HSE06-D3(BJ)//r2SCAN+rVV10 predicts that the reaction Si-O-H* + GaMe3 → Si-O-GaMe2* + CH4 (next cycle's ligand exchange; following O-H* + SiCl4 → O-SiCl3* + HCl and then O-SiCl3* + H2O → O-SiCl2(OH)* + HCl and then O-SiCl2(OH)* + H2O → O-SiCl(OH)2* + HCl and then O-SiCl(OH)2* + H2O → O-Si(OH)3* + HCl; the grafted Si is bonded to one O of the surface) on α-cristobalite SiO<sub>2</sub>(101) with a single-silanol surface concentration of 4.9 × 10¹⁴ cm⁻² (simulation cell of area 1.63 nm²) has a lowest unoccupied energy level of the product slab with respect to vacuum, without any gaseous by-product of -1.41 eV.

RPBE//r2SCAN+rVV10 predicts that the removal of one surface atom as HfF4(g) on aminated monoclinic HfO2(001), with 3.8 bridging NH2 and 3.8 bridging OH per nm², after adsorbing 5.7 HF per nm² (1.05 nm² cell) (remark: not checked against measurements; a rebuilt layer, which a real surface needn't reach; an upper bound; the starting surface has a lower form) has an energy of removal at the most favourable site found, using surface ligands where any are needed of 3.11 eV.